DFT results

Crystal; System; Method; Remark; Result
α-cristobalite SiO2(101) with 4.9 single silanols per nm²; "O atom (in HMgO; bonded to H and Mg; accepting an H bond from O) of the adsorbed product of the step O-Mg(C5H5)* + H2O → O-Mg(OH)* + CpH (earlier: MgCp2 binds at O-H and loses Cp as CpH), coverage 0.61 per nm²"; HSE06 ΔSCF on r²SCAN+rVV10 geometries; "not checked against measurements; the product may have lower forms"; core-level O 1s binding-energy shift (relative to O bonded to 2 H in gaseous H2O) -2.99 eV
Al2O3 on (0001)-oriented Al0.25Ga0.75N; "O atom (bonded to 3 Al at 1.72 to 1.93 Å; 3.0 Å from the defect's centre; 5.4 Å into the amorphous Al2O3 from the interface at the Ga face (0001) of Al0.25Ga0.75N) at an O vacancy (charge +2; 4.8 Å into the amorphous Al2O3 from the interface at the Ga face (0001) of Al0.25Ga0.75N) in a stack"; HSE06 ΔSCF; "atoms' shifts narrowly missed their lab check; one small model of the interface; the glass has partly ordered; includes a wider rearrangement of the stack"; core-level O 1s binding-energy shift (relative to the same atom without the defect) 1.36 eV
InGaZnO4 (amorphous, quench rate = 3 K/ps); "O atom (neighbours Ga at 1.81 Å (which has 4 O), Zn at 1.93 Å (4 O), Ga at 1.95 Å (4 O); 2.59 Å from the defect) at interstitial H (charge -1; as H on metal; nearest metals Ga at 1.6 Å, Zn at 2.0 Å, Zn at 2.4 Å, Ga at 3.1 Å and Zn at 3.1 Å)"; r²SCAN ΔSCF; "not checked against measurements; a learned potential made the glass; usually not the lowest form at this charge; without the cell's charged background, about 0.2 eV higher per unit of positive charge"; core-level O 1s binding-energy shift (relative to its element's mean in the defect-free film) -0.31 eV
amorphous In-Ga-O with In:Ga = 3:1; "O atom (neighbours Ga at 1.82 Å (which has 4 O), In at 2.10 Å (6 O), In at 2.21 Å (6 O); 2.4 Å from the defect) at interstitial H (charge -1; as H on metal; nearest metals In at 1.8 Å, In at 2.0 Å, Ga at 2.4 Å, In at 2.9 Å and In at 3.5 Å)"; LAK ΔSCF on r²SCAN geometries; "not checked against measurements; a learned potential made the glass; usually not the lowest form at this charge; includes a lasting rearrangement of the glass; without the cell's charged background, about 0.2 eV higher per unit of positive charge"; core-level O 1s binding-energy shift (relative to its element's mean in the defect-free film) -0.05 eV
amorphous InGaZnO_x (In/Ga/Zn molar ratio 2/1/3); "O atom (neighbours Ga at 1.90 Å (which has 5 O), In at 2.04 Å (5 O), In at 2.15 Å (6 O), Zn at 2.36 Å (4 O); 2.34 Å from the defect) at interstitial H (charge -1; as H on metal; nearest metals Zn at 1.6 Å, Zn at 1.7 Å, In at 2.9 Å, In at 3.1 Å and Zn at 3.3 Å)"; LAK ΔSCF on r²SCAN geometries; "not checked against measurements; a learned potential made the glass; usually not the lowest form at this charge; without the cell's charged background, about 0.2 eV higher per unit of positive charge"; core-level O 1s binding-energy shift (relative to its element's mean in the defect-free film) -0.14 eV
amorphous InGaZnO_x (In/Ga/Zn molar ratio 1/3/2); "O atom (of a hydroxyl; neighbours Ga at 1.91 Å (which has 5 O), Zn at 2.38 Å (5 O), In at 2.44 Å (4 O); H at 0.988 Å; 0.99 Å from the defect) at interstitial H (charge -1; as a hydroxyl; nearest metals Ga at 2.4 Å, Ga at 2.5 Å, Zn at 2.6 Å, Zn at 2.7 Å and In at 2.8 Å)"; LAK ΔSCF on r²SCAN geometries; "a learned potential made the glass; metals trap two of the electrons, and in HSE06 such forms are almost never as stable as charge +1; without the cell's charged background, about 0.2 eV higher per unit of positive charge"; core-level O 1s binding-energy shift (relative to its element's mean in the defect-free film) -0.10 eV
amorphous Al2O3 film on amorphous In3GaZn2O8; "O atom (bonded to 2 Al at 1.72 to 1.93 Å and 1 In at 2.11 Å; 2.4 Å from the defect's centre; 0.9 Å into the amorphous Al2O3 from the interface) at an O vacancy (charge +2; 0.1 Å into the amorphous In3GaZn2O8 from the interface) in a stack"; PBEsol ΔSCF on HSE06 geometries; "atoms' shifts narrowly missed their lab check; one small model of the interface; includes a wider rearrangement of the stack; atoms move off their sites"; "core-level O 1s binding-energy shift (relative to the same atom without the defect) 0.75 eV; initial-state part of the O 1s shift (relative to the same atom without the defect) 0.77 eV; final-state (screening) part of the O 1s shift (relative to the same atom without the defect) -0.02 eV"
amorphous In-Zn-O with In:Zn = 1:1; "O atom (of a hydroxyl; neighbours In at 2.15 Å (which has 6 O), In at 2.16 Å (5 O), In at 2.64 Å (6 O); H at 0.970 Å; 0.97 Å from the defect) at interstitial H (charge +1; as a hydroxyl; nearest metals In at 2.5 Å, In at 2.6 Å, In at 2.9 Å, In at 3.2 Å and Zn at 3.2 Å)"; HSE06 ΔSCF on r²SCAN geometries; "a learned potential made the glass; includes a lasting rearrangement of the glass; without the cell's charged background, about 0.2 eV higher per unit of positive charge"; core-level O 1s binding-energy shift (relative to its element's mean in the defect-free film) 2.20 eV